Simulation summary

Mo2S3Se, sheet, +1% biaxial strain in its plane
functional: Stillinger-Weber (force field)
E_strained − E_unstrained: 2.294 meV atom⁻¹
mean normal membrane stress (tension positive): 1.234 N/m

C4PbSi3 (P3m1, no. 156), +0.75% uniaxial strain along [11-20]
functional: MACE-MPA-0 (machine-learned potential)
E_strained − E_unstrained: 0.614 meV atom⁻¹
applied uniaxial stress (σ > 0 for tension): 2.103 GPa

CNV2 (P4/mmm, no. 123), -1.6% biaxial strain in the (110) plane
functional: PET-OMat-S (machine-learned potential)
E_strained − E_unstrained: 10.09 meV atom⁻¹
mean in-plane stress σ_∥ (positive = tensile): -11.88 GPa

zirconium orthogermanate (Pmn21, no. 31), +1.5% biaxial strain in the (100) plane
functional: PET-OMAD-S (machine-learned potential)
E_strained − E_unstrained: 5.154 meV atom⁻¹
mean in-plane stress σ_∥ (positive = tensile): 4.890 GPa

Hf3Ti2Ga3 (P63/mcm), +1.2% biaxial strain in the (0001) plane
functional: LDA
E_strained − E_unstrained: 3.996 meV atom⁻¹
mean in-plane stress σ_∥ (positive = tensile): 3.041 GPa

stishovite (silicon dioxide), +1.2% shear strain between [001] and [100]
functional: BKS (force field)
E_strained − E_unstrained: 0.943 meV atom⁻¹
τ: 3.304 GPa

Hf2Zr5N7 (hafnium zirconium nitride) (R-3m, no. 166), -2.25% biaxial strain in the (0001) plane
functional: SevenNet-0 (machine-learned potential)
E_strained − E_unstrained: 13.29 meV atom⁻¹
mean in-plane stress σ_∥ (positive = tensile): -8.000 GPa

magnesium germanium nitride (P3m1, no. 156), +6.75% shear strain between [1-100] and [0001]
functional: r2SCAN
E_strained − E_unstrained: 10.36 meV atom⁻¹
τ: 4.129 GPa

Ba2PbSnO6 (barium lead tin oxide) (P4/mmm, no. 123), +0.5% uniaxial strain along [110]
functional: PBEsol
E_strained − E_unstrained: 0.204 meV atom⁻¹
applied uniaxial stress (σ > 0 for tension): 1.095 GPa

S5SeW3, sheet, +0.75% uniaxial strain along a shortest lattice vector
functional: PET-OMAD-S (machine-learned potential)
E_strained − E_unstrained: 0.495 meV atom⁻¹
uniaxial membrane stress (negative in compression): 0.850 N/m

ordered Ba0.5Sr0.5TiO3 (R3m, no. 160), +1.5% biaxial strain in the (0001) plane, other dimensions held
functional: rigid-ion Morse (force field)
remark: doubtful
E_strained − E_unstrained: 6.984 meV atom⁻¹
mean in-plane stress σ_∥ (positive = tensile): 5.769 GPa

ordered Sn0.0625Ge0.5625Si0.375 (P3m1, no. 156), +1.2% biaxial strain in the (0001) plane
functional: PBE
E_strained − E_unstrained: 3.334 meV atom⁻¹
mean in-plane stress σ_∥ (positive = tensile): 1.922 GPa

ScVGe4 (scandium vanadium germanide) (F222, no. 22), +0.5% biaxial strain in the (010) plane
functional: PET-OMat-S (machine-learned potential)
E_strained − E_unstrained: 0.600 meV atom⁻¹
mean in-plane stress σ_∥ (positive = tensile): 1.163 GPa

VNbS4 (vanadium niobium sulfide), sheet, +2% uniaxial strain along a shortest lattice vector
functional: MACE-MPA-0 (machine-learned potential)
E_strained − E_unstrained: 3.588 meV atom⁻¹
uniaxial membrane stress (negative in compression): 1.851 N/m

ordered Sn0.5Ge0.5Se0.5Te0.5, sheet, -0.8% uniaxial strain along a shortest lattice vector
functional: LDA
E_strained − E_unstrained: 0.264 meV atom⁻¹
uniaxial membrane stress (negative in compression): -0.459 N/m

Co2CuO2S2 (Imma, no. 74), +0.5% uniaxial strain along [001]
functional: PBEsol
E_strained − E_unstrained: 0.071 meV atom⁻¹
applied uniaxial stress (σ > 0 for tension): 0.485 GPa

wurtzite indium(III) antimonide (P63mc, no. 186), -1.5% biaxial strain in the (0001) plane, other dimensions held
functional: LDA
E_strained − E_unstrained: 5.546 meV atom⁻¹
mean in-plane stress σ_∥ (positive = tensile): -1.815 GPa

Br2ClCsPb (P4/mmm, no. 123), +2% biaxial strain in the (110) plane, other dimensions held
functional: PBE
E_strained − E_unstrained: 4.155 meV atom⁻¹
mean in-plane stress σ_∥ (positive = tensile): 0.815 GPa

AsCaNaO4 (Pnma, no. 62), +1.5% biaxial strain in the (001) plane
functional: PBE
E_strained − E_unstrained: 2.363 meV atom⁻¹
mean in-plane stress σ_∥ (positive = tensile): 1.643 GPa

N4OSTi4 (Cm, no. 8), +1.12% shear strain between [001] and [010]
functional: PET-OMat-S (machine-learned potential)
E_strained − E_unstrained: 0.119 meV atom⁻¹
τ: 0.207 GPa

PtNiGe2 (platinum nickel germanide) (P21/m, no. 11), +1.5% biaxial strain in the (001) plane, other dimensions held
functional: MACE-MPA-0 (machine-learned potential)
E_strained − E_unstrained: 6.283 meV atom⁻¹
mean in-plane stress σ_∥ (positive = tensile): 4.178 GPa

ordered LiGaSe1.5S0.5 (Cm, no. 8), +2% biaxial strain in the (001) plane, other dimensions held
functional: PET-MAD-S 1.6 (machine-learned potential)
E_strained − E_unstrained: 4.169 meV atom⁻¹
mean in-plane stress σ_∥ (positive = tensile): 1.438 GPa

Hf3Co4Ni2Si6 (hafnium cobalt nickel silicide) (F222, no. 22), +0.5% biaxial strain in the (001) plane
functional: SevenNet-0 (machine-learned potential)
E_strained − E_unstrained: 0.534 meV atom⁻¹
mean in-plane stress σ_∥ (positive = tensile): 1.270 GPa

K3NbO8 (I-42m), -2% biaxial strain in the (110) plane
functional: PET-OMAD-S (machine-learned potential)
E_strained − E_unstrained: 2.090 meV atom⁻¹
mean in-plane stress σ_∥ (positive = tensile): -1.148 GPa

c-sodium tetrathioantimonate, -1% uniaxial strain along [111]
functional: PBEsol
E_strained − E_unstrained: 0.093 meV atom⁻¹
applied uniaxial stress (σ > 0 for tension): -0.095 GPa

SbFeNi2O6 (R3), +2% biaxial strain in the (0001) plane, other dimensions held
functional: PET-OMat-S (machine-learned potential)
E_strained − E_unstrained: 10.96 meV atom⁻¹
mean in-plane stress σ_∥ (positive = tensile): 7.717 GPa

SrCu4As2 (strontium copper arsenide) (R-3m, no. 166), -3% biaxial strain in the (0001) plane
functional: MACE-MPA-0 (machine-learned potential)
E_strained − E_unstrained: 19.82 meV atom⁻¹
mean in-plane stress σ_∥ (positive = tensile): -6.434 GPa

KSnO3 (potassium tin oxide) (P4mm, no. 99), +1.8% shear strain between [100] and [001]
functional: PET-MAD-S 1.6 (machine-learned potential)
E_strained − E_unstrained: 0.415 meV atom⁻¹
τ: 0.460 GPa

Sr2ZrTiO6 (I4/m), -3% biaxial strain in the (110) plane
functional: PBE
E_strained − E_unstrained: 28.06 meV atom⁻¹
mean in-plane stress σ_∥ (positive = tensile): -11.85 GPa

Mn-Fe compound Mn2Fe3 (Fmmm, no. 69), -3.6% biaxial strain in the (001) plane
functional: MACE-MPA-0 (machine-learned potential)
E_strained − E_unstrained: 27.90 meV atom⁻¹
mean in-plane stress σ_∥ (positive = tensile): -12.85 GPa

Ga5AlN6 (gallium aluminum nitride) (P31m, no. 157), +3% biaxial strain in the (0001) plane
functional: GFN1-xTB (tight binding)
E_strained − E_unstrained: 14.43 meV atom⁻¹
mean in-plane stress σ_∥ (positive = tensile): 5.659 GPa

Ni-Pt-Pd compound Ni2PtPd (C2/m, no. 12), -3% biaxial strain in the (001) plane, other dimensions held
functional: EAM (force field)
E_strained − E_unstrained: 34.30 meV atom⁻¹
mean in-plane stress σ_∥ (positive = tensile): -15.43 GPa